r²SCAN+U predicts that monoclinic Cr₃(PO₄)₂ (P2₁/c, no. 14) (T = 600 K) has a median mean free path of heat carriers of 15 nm, a median group velocity vg of the heat carriers of 3.1 km/s and a κ-weighted median phonon relaxation time of 3.7 ps.
r²SCAN+rVV10 and r²SCAN predicts that tetragonal Ga₂TeS₄ (I4/m, no. 87) has a mean LO phonon frequency ωLO of 32 meV.
r²SCAN+rVV10 gives trigonal WTeSe (P3̄m1, no. 164) (T = 300 K) a third-order force as a percentage of the second-order force for classical thermal displacements of 13, a percentage contribution of four-phonon processes to the scattering of heat-carrying phonons of 3 and a Wigner coherence term as a percentage of total κL of 0.00.
r²SCAN+U predicts that NaMnF3 (Pnma) has a vib. free energy (50 K) of 42 meV atom⁻¹, a vib. free energy (100 K) of 39 meV atom⁻¹, a vib. free energy (200 K) of 25 meV atom⁻¹, a vib. free energy (298 K) of 0.0 meV atom⁻¹, a vib. free energy (600 K) of -115 meV atom⁻¹ and a vib. free energy (1000 K) of -325 meV atom⁻¹.
r²SCAN+rVV10 predicts that triclinic Cs₂LiNbS₄ (P1̄, no. 2) has a first-neighbor distance r(Nb–S) of 2.26 Å, a first-neighbor distance r(Li–S) of 2.42 Å and a first-neighbor distance r(Cs–S) of 3.46 Å.
r2SCAN gives PrCd3P3 (P63/mmc) a percentage change in lattice constant a for a volume change of 1% of 0.28 and a percent c-axis strain at 1% volumetric strain of 0.44.
HSE06 with spin–orbit coupling predicts that tetragonal Cd₃BeTe₄ (I4̄2m, no. 121) has a ratio of a-axis electrical conductivity to relaxation time at 900 K without doping of 5.3e-05 ×10¹⁸ per Ω m s and an undoped electrical conductivity over relaxation time along the c axis at 900 K of 4.9e-05 ×10¹⁸ per Ω m s.
r²SCAN with spin–orbit coupling predicts that electrons in Ag2Al2Se3S (C2) has a S at carrier concentration 1e+18 cm⁻³ and T = 600 K of -371 μV/K, a S at carrier concentration 1e+19 cm⁻³ and T = 600 K of -184 μV/K and a S at carrier concentration 1e+20 cm⁻³ and T = 600 K of -58 μV/K.